When monoclinic HfO2 (P21/c) alloyed with Ce at 6.25% of the metal sites (clamped to the polar phase's (111) plane at -1% biaxial strain, in its own lowest orientation, one quasi-random Hf30Ce2O64 cell) is calculated with r²SCAN+rVV10 (remark: the monoclinic phase is strongly distorted), the crystal density is 9.892 g/cm3 and the ω_eff of the polar phonons is 268 1/cm.
We ran r²SCAN+rVV10 on calcium-doped Hf0.5Zr0.5O2, monoclinic P21/c polymorph, 3.12% cation-site substitution, 1.56% of O sites vacant as compensation (clamped to the polar phase's (001) plane at +3% biaxial strain, in its own lowest orientation, one quasi-random Zr16Hf15CaO63 cell) and found that its crystal density is 7.605 g/cm3 and its ω_eff of the polar phonons is 337 1/cm.
When germanium-doped wurtzite GaN (18.8% of the cation sites) with 6.25% compensating cation vacancies (stress-free, one quasi-random Ga36Ge9N48 cell) is calculated with r²SCAN+rVV10, the crystal density is 5.921 g/cm3, the effective polar phonon frequency (⊥ c) is 543 1/cm and the effective polar phonon frequency along the c axis is 514 1/cm.
We ran GGA-PBEsol on randomly distributed substitutional O on C sites in TiC (titanium monocarbide) (Fm-3m) (2.9 per 100 lattice sites, or 6% of the C sites) and found that its crystal density is 5.04 g/cm3 and its ΔV/V0 vs. the defect-free crystal with equal site count (uncertainty ≥ 0.5 percentage points) is -0.1 %.
When wurtzite Al0.67Sc0.33N with B on 16.7% of the cation sites ((0001) film at -1% biaxial strain, one quasi-random Al24Sc16B8N48 cell) is calculated with r²SCAN+rVV10, the crystal density is 3.414 g/cm3, the effective polar phonon frequency (⊥ c) is 593 1/cm and the effective polar phonon frequency along the c axis is 445 1/cm.
We ran r²SCAN+rVV10 on tetragonal P42/nmc Hf0.5Zr0.5O2 with Al and W substituting 6.25% and 3.12% of the cations, respectively (stress-free, one quasi-random Zr15Hf14Al2WO64 cell) (remark: the tetragonal cell is distorted, and is tetragonal only on average) and found that its crystal density is 7.975 g/cm3.
We ran r²SCAN+rVV10 on polar orthorhombic HfO2 (space group Pca2₁) ((101) film at -3% biaxial strain) and found that its crystal density is 10.925 g/cm3 and its ω_eff of the polar phonons is 328 1/cm.
We ran rev-vdW-DF2 on solid AsF5 (molecular crystal, space group P63/mmc, 2 formula units per primitive cell) and found that its ρ_calc is 3.079 g/cm3, its lattice constant a is 5.767 Å, its lattice constant c is 6.363 Å and its lowest zone-centre optical phonon wavenumber is 13 1/cm.
When solid Al2(C5H10N)2H4 (C5H10N has SMILES C1CC[N-]CC1) (molecular crystal, space group P21/c, 2 formula units per primitive cell) is calculated with rev-vdW-DF2, the ρ_calc is 1.123 g/cm3, the lattice repeat distance along the unique axis is 6.020 angstrom and the lowest zone-centre optical phonon wavenumber is 39 1/cm.
When strontium-doped HfO2, monoclinic P21/c polymorph, 3.12% cation-site substitution, 1.56% of O sites vacant as compensation (clamped to the polar phase's (111) plane at -1% biaxial strain, in its own lowest orientation, one quasi-random Hf31SrO63 cell) is calculated with r²SCAN+rVV10 (remark: the monoclinic phase is strongly distorted), the crystal density is 9.911 g/cm3 and the ω_eff of the polar phonons is 289 1/cm.
We ran r²SCAN+rVV10 on polar orthorhombic (Pca21) Hf0.5Zr0.5O2 with Y on 6.25% of the cation sites and compensating vacancies on 1.56% of the O sites ((111) film at +2% biaxial strain, one quasi-random Hf15Zr15Y2O63 cell) and found that its crystal density is 7.844 g/cm3 and its ω_eff of the polar phonons is 276 1/cm.
When Y-doped tetragonal ZrO2 (P42/nmc, 6.25% cation substitution, 1.56% of O sites vacant for charge compensation) with dopants sequentially filling adjacent cation planes perpendicular to the b axis of the polar phase (stress-free, Zr30Y2O63 cell) is calculated with r²SCAN+rVV10, the crystal density is 6.036 g/cm3 and the ω_eff of the polar phonons is 222 1/cm.
When layer-ordered wurtzite AlN with La on 25% of cation sites, filling one basal plane after the next adjacent one (stress-free, Al36La12N48 cell) is calculated with r²SCAN+rVV10, the crystal density is 4.542 g/cm3.
We ran r²SCAN+rVV10 on wurtzite Al0.67Sc0.33N alloyed with Be at 2.08% of the metal sites and O at 2.08% of the non-metal sites (stress-free, one quasi-random Al31Sc16BeN47O cell) and found that its crystal density is 3.376 g/cm3, its effective polar phonon frequency (⊥ c) is 612 1/cm and its effective polar phonon frequency along the c axis is 487 1/cm.
We ran r²SCAN+rVV10 on wurtzite Al0.75Sc0.25N with Zn on 8.33% of the cation sites and O on 8.33% of the anion sites (stress-free, one quasi-random Al32Sc12Zn4N44O4 cell) and found that its crystal density is 3.586 g/cm3, its effective polar phonon frequency (⊥ c) is 599 1/cm and its effective polar phonon frequency along the c axis is 480 1/cm.
When solid Ti(C14H18Si2)(NEt2)2 (C14H18Si2 has SMILES C[Si]1(C)c2ccc[c-]2[Si](C)(C)c2ccc[c-]21) (molecular crystal, space group P21/c, 4 formula units per primitive cell, hypothetical packing copied from the Zr analogue) is calculated with rev-vdW-DF2, the ρ_calc is 1.282 g/cm3 and the lattice repeat distance along the unique axis is 9.047 angstrom.
We ran r²SCAN+rVV10 on tetragonal (P42/nmc) ZrO2 with C on 6.25% of the cation sites (stress-free, one quasi-random Zr30C2O64 cell) (remark: the tetragonal cell is distorted, and is tetragonal only on average) and found that its crystal density is 5.814 g/cm3 and its ω_eff of the polar phonons is 271 1/cm.
We ran r²SCAN+rVV10 on HfO2 (polar orthorhombic Pca2₁) doped with Nd on 6.25% of the cation sublattice and charge-balanced by vacancies on 1.56% of O sites ((111) film at -2% biaxial strain, one quasi-random Hf30Nd2O63 cell) and found that its crystal density is 10.431 g/cm3 and its ω_eff of the polar phonons is 307 1/cm.
We ran rev-vdW-DF2 on solid Sn(C7H5O2)(Me)3 (C7H5O2 has SMILES O=c1cccccc1[O-]) (molecular crystal, space group P21/c, 4 formula units per primitive cell) and found that its ρ_calc is 1.760 g/cm3 and its lattice repeat distance along the unique axis is 8.551 angstrom.
We ran r²SCAN+rVV10 on cadmium-doped HfO2, monoclinic P21/c polymorph, 3.12% cation-site substitution, 1.56% of O sites vacant as compensation (stress-free, one quasi-random Hf31CdO63 cell) and found that its crystal density is 10.039 g/cm3 and its ω_eff of the polar phonons is 344 1/cm.
We ran r²SCAN+rVV10 on polar orthorhombic (Pca21) HfO2 with La on 6.25% of the cation sites and Ta on 6.25% of the cation sites (stress-free, one quasi-random Hf28La2Ta2O64 cell) and found that its crystal density is 10.242 g/cm3 and its ω_eff of the polar phonons is 296 1/cm.
We ran rev-vdW-DF2 on solid Pd(C8H8NO)2 (C8H8NO has SMILES CC([O-])=Cc1ccccn1) (molecular crystal, space group P21/c, 2 formula units per primitive cell) and found that its ρ_calc is 1.820 g/cm3, its lattice repeat distance along the unique axis is 5.846 angstrom and its lowest zone-centre optical phonon wavenumber is 31 1/cm.
We ran r²SCAN+rVV10 on Hf0.5Zr0.5O2 (polar orthorhombic Pca2₁) doped with La on 6.25% of the cation sublattice and charge-balanced by vacancies on 1.56% of O sites ((001) film at -1% biaxial strain, one quasi-random Hf15Zr15La2O63 cell) and found that its crystal density is 8.206 g/cm3 and its ω_eff of the polar phonons is 303 1/cm.
We ran r²SCAN+rVV10 on gallium-doped ZrO2, monoclinic P21/c polymorph, 12.5% cation-site substitution, 3.12% of O sites vacant as compensation (clamped to the polar phase's (111) plane at +2% biaxial strain, in its own lowest orientation, one quasi-random Zr28Ga4O62 cell) and found that its crystal density is 5.885 g/cm3 and its ω_eff of the polar phonons is 328 1/cm.